DFT results

Q: What does PET-MAD-S 1.6 (machine-learned potential) give for Au$_4$Pd$_3$ (space group Immm)?
A: The formation energy per atom is -0.08 eV/atom.

Task: estimate the PET-OMat-S (machine-learned potential) result for SrCo4RhP2 (space group Immm).
Answer: formation energy per atom -0.48 eV/atom

Task: estimate the MACE-MPA-0 (machine-learned potential) result for Al$_6$PAs$_2$Sb$_3$ (space group Cm).
Answer: formation energy per atom -0.31 eV/atom

Q: What does PET-MAD-S 1.6+D3(BJ) (machine-learned potential) give for WMoS3Se (space group Pmc21)?
A: The formation energy per atom is -0.95 eV/atom.

Task: estimate the LAK result for Sr2Pd4CuGa3 (space group P-4m2) (remark: doubtful: it includes the strain energy of another functional's geometry).
Answer: formation energy per atom -0.59 eV/atom

Task: estimate the SOGGA11 result for HfMn$_2$O$_3$ (space group P$\bar{6}$2c).
Answer: formation energy per atom -1.58 eV/atom

Task: estimate the HSE06+D3(BJ) result for In2Ga4Te5Se (space group Cm) (remark: doubtful: it includes the strain energy of another functional's geometry).
Answer: formation energy per atom -0.41 eV/atom

Task: estimate the r²SCAN+D3(BJ) result for Hf$_2$TaSe$_3$Te$_3$ (space group Cm).
Answer: formation energy per atom -1.02 eV/atom

Q: What does BEEF-vdW give for MgGa$_3$ (space group Pm$\bar{3}$m) (remark: doubtful: it includes the strain energy of another functional's geometry)?
A: The formation energy per atom is -0.06 eV/atom.

Task: estimate the vdW-DF2 result for Y$_3$Pd$_2$Sn$_3$ (space group P$\bar{6}$2m) (remark: doubtful: it includes the strain energy of another functional's geometry).
Answer: formation energy per atom -0.68 eV/atom

Task: estimate the HSE06 result for CdSnZn$_2$Te$_4$ (space group I$\bar{4}$).
Answer: formation energy per atom -0.41 eV/atom

Task: estimate the PBEsol result for CaCu$_2$O$_3$ (space group Pmmn).
Answer: formation energy per atom -1.42 eV/atom

Q: What does r2SCAN give for Sr$_5$Bi$_2$O$_2$ (space group P4/mmm)?
A: The formation energy per atom is -1.95 eV/atom.

Task: estimate the MACE-MPA-0 (machine-learned potential) result for Ga6Sn (space group P4/nbm).
Answer: formation energy per atom 0.01 eV/atom

Task: estimate the OFR2 result for Ga$_5$N$_2$As$_2$Sb (space group Cm) (remark: doubtful: it includes the strain energy of another functional's geometry).
Answer: formation energy per atom -0.18 eV/atom

Task: estimate the r2SCAN result for Y$_3$RhPd$_2$In$_2$Sn (space group Amm2).
Answer: formation energy per atom -0.93 eV/atom